When an O atom (neighbours Ga at 1.83 Å (which has 4 O), Zn at 1.92 Å (4 O), In at 2.09 Å (6 O)) in a-InGaZnO (In:Ga:Zn = 2:3:1) (defect-free quenched configuration #7) is calculated with r2SCAN ΔSCF (remark: not checked against measurements; a learned potential made the glass), the oxygen 1s core-level binding energy minus its mean value in the film without defects is -0.07 eV. We ran r2SCAN ΔSCF on an O atom (of a hydroxyl; neighbours Ga at 1.87 Å (which has 4 O), Zn at 1.94 Å (4 O); H at 1.002 Å; 1.0 Å from the defect) at interstitial H (charge -1; as a hydroxyl; nearest metals Ga at 2.3 Å, Zn at 2.4 Å, In at 3.0 Å, Ga at 3.1 Å and In at 3.1 Å) in a-InGaZnO (In:Ga:Zn = 1:1:2) (remark: a learned potential made the glass; it may ionize in a larger cell; metals trap two of the electrons, and in HSE06 such forms are almost never as stable as charge +1; without the cell's charged background, about 0.2 eV higher per unit of positive charge) and found that its oxygen 1s core-level binding energy minus its mean value in the film without defects is 1.13 eV.